With PBEsol ΔSCF on r2SCAN geometries, we obtain for the Si_In–V_Ga complex in CuAu-I ordered As₂GaIn [#115] (In and Ga in alternate (001) planes (the real alloy is mostly random), charge -2, atom: As with 1 Ga at 2.43 Å and 2 In at 2.59 to 2.60 Å, 2.2 Å from the defect) (remark: such values missed their lab check; one k-point can split like atoms by about 0.3 eV) a change in arsenic 3d binding energy from its perfect-crystal value of -0.93 eV.

Calculations on the As_Ga–Si_Ga complex in ZB AsGa (charge +1, atom: As with 4 As at 2.53 to 2.73 Å, part of the defect) with r2SCAN ΔSCF (remark: such values missed their lab check; one k-point can split like atoms by about 0.3 eV) yield a change in arsenic 3d binding energy from its perfect-crystal value of 1.03 eV, an initial-state As 3d binding-energy shift with respect to the pristine crystal of 1.16 eV and a final-state term of the As 3d CLS (referenced to the defect-free bulk) of -0.13 eV.

Calculations on As on Si's site next to a vacancy of Si in 4H-SiC [P63mc] (4H polytype, charge -3, on the Si site with 4 C at 1.88 to 1.89 Å and the Si site with 4 C at 1.89 to 1.90 Å, atom: As with 4 C at 1.82 to 1.96 Å, part of the defect) with PBEsol ΔSCF on r2SCAN geometries (remark: such values missed their lab check) yield a ΔEB(As 3d) relative to As_Si (q = +1) of -1.91 eV.

With r2SCAN ΔSCF, we obtain for the Si_Al–V_As complex in zinc blende AlAs [#216] (charge 0, atom: As with 3 Al at 2.45 to 2.47 Å and 1 Si at 2.46 Å, 2.5 Å from the defect) (remark: such values missed their lab check; one k-point can split like atoms by about 0.3 eV) a change in arsenic 3d binding energy from its perfect-crystal value of 0.01 eV, an initial-state As 3d binding-energy shift with respect to the pristine crystal of 0.12 eV and a final-state term of the As 3d CLS (referenced to the defect-free bulk) of -0.11 eV.

Calculations on an As atom (bonded to 2 Ga at 2.52 to 2.57 Å and 1 As at 2.53 Å; 0.0 Å from the defect's centre; 0.7 Å into the GaAs from the interface) at an As dangling bond (backed by two Ga and one As) (charge -1; 0.7 Å into the GaAs from the interface) in a stack of As-terminated GaAs(001) capped with Al₂O₃ with PBEsol ΔSCF on HSE06 geometries (remark: atoms' shifts narrowly missed their lab check; one small model of the interface) yield an As 3d XPS peak shift towards higher binding energy from the mean peak position inside defect-free GaAs of -0.05 eV, an As 3d ΔBE (initial-state part, ref. mean BE inside GaAs without the defect) of -0.01 eV and a screening contribution to the As 3d core-level shift, referenced to the average inside the GaAs without the defect of -0.04 eV.

Calculations on an As atom (bonded to 1 As at 2.44 Å, 1 Al at 2.46 Å, 1 Ga at 2.60 Å and 1 In at 2.70 Å; 4.3 Å from the defect's centre; 1.2 Å into the In0.5Ga0.5As from the interface) at a regular As-As bond with added 2 H (charge +2; 1.1 Å into the In0.5Ga0.5As from the interface) in a stack of Al2O3 on As-terminated In0.5Ga0.5As(001) with r2SCAN ΔSCF on HSE06 geometries (remark: atoms' shifts narrowly missed their lab check; one small model of the interface; the alloy is an ordered stand-in; atoms move off their sites) yield an As 3d XPS peak shift towards higher binding energy from the mean peak position inside defect-free In₀.₅Ga₀.₅As of 0.95 eV.

Calculations on As on B's site next to Be on B's site in cubic BAs [F-43m] (charge -1, atom: As with 4 As at 2.38 to 2.43 Å, part of the defect) with r2SCAN ΔSCF (remark: such values missed their lab check; one k-point can split like atoms by about 0.3 eV) yield a change in arsenic 3d binding energy from its perfect-crystal value of -0.68 eV, an initial-state As 3d binding-energy shift with respect to the pristine crystal of -0.21 eV and a final-state term of the As 3d CLS (referenced to the defect-free bulk) of -0.47 eV.